Calculated properties

1. freestanding Hf$_{0.5}$Zr$_{0.5}$O$_{2}$ membrane with (111) faces and 6 cation layers, derived from the monoclinic P21/c polymorph, Hf and Zr in alternate planes, bare, doped with 1 Si for Hf per 49 Å² cell, dopants in the outermost cation layer: r2SCAN+rVV10 (remark: not checked against measurements; includes a lasting rearrangement of the host) mean effective coordination number of Si 3.9, mean bond length of Si 1.644 Å, mean Bader charge of Si 3.19 e, mean change in the bond vectors far from the dopants 0.01 Å